Computed values

r²SCAN ΔSCF on r²SCAN+rVV10 geometries gives a Si atom (bonded to 3 H and N; Si-N 1.78 Å) of intact adsorbed trisilylamine on Ru(0001)-p(2×2)-O (θ = 1/4, hcp sites) (adsorbed at an areal density of 0.99/nm²) (remark: not checked against measurements; at best metastable, as a reacted form is lower) a ΔBE(Si 2p3/2) vs. Si bonded to 3 H and N in SiH₃(NSi₂H₆)(g) (adsorbate-free surface work function added) of -0.86 eV, an initial-state part of the Si 2p3/2 shift (relative to Si bonded to 3 H and N in gaseous SiH3(NSi2H6), after adding the adsorbate-free surface's work function) of 0.94 eV and a final-state (screening) part of the Si 2p3/2 shift (relative to Si bonded to 3 H and N in gaseous SiH3(NSi2H6), after adding the adsorbate-free surface's work function) of -1.80 eV.
HSE06 ΔSCF on r²SCAN+rVV10 geometries gives a Si atom (in SiH3; bonded to 3 H, and to Si of the surface) of reacted SiH3Cl (split into SiH3 (on Si) and Cl (on Si)) on bare Si(100), with buckled dimers (p(2×2)) (coverage 0.85 per nm²) (remark: not checked against measurements; other products may be lower) a ΔE_B(Si 2p3/2) relative to gaseous SiH₃Cl (reference Si bound to 3 H and Cl) of -2.89 eV.
HSE06 ΔSCF on r²SCAN+rVV10 geometries predicts that a Si atom (bonded to N and 3 C; one of 2 alike) of intact adsorbed SiMe3(NHSiMe3) on clean α-Al₂O₃(0001) slab (adsorbed at an areal density of 0.73/nm²) (remark: not checked against measurements) has a core-level Si 2p3/2 binding-energy shift (relative to Si bonded to N and 3 C in gaseous SiMe3(NHSiMe3)) of 0.39 eV.
r²SCAN ΔSCF on r²SCAN+rVV10 geometries gives a Si atom (in C2H6NSi; bonded to H, N and C, and to O of the surface) of the adsorbed product of the step O-SiH(NMe2)2* → O-SiH(NMeCH2)* + HNMe2 (earlier: SiH(NMe2)3 binds at O-H and loses NMe2 as HNMe2) on amorphous SiO₂ with a surface OH density of 4.1 nm⁻² (adsorbed at an areal density of 0.69/nm²) (remark: not checked against measurements; one small patch, and a learned potential made the glass; the surface is metastable, as it has a lower form; the product may have lower forms) a core-level Si 2p3/2 binding-energy shift (relative to Si bonded to H and 3 N in gaseous SiH(NMe2)3) of 1.54 eV, an initial-state part of the Si 2p3/2 shift (relative to Si bonded to H and 3 N in gaseous SiH(NMe2)3) of 1.94 eV and a final-state (screening) part of the Si 2p3/2 shift (relative to Si bonded to H and 3 N in gaseous SiH(NMe2)3) of -0.40 eV.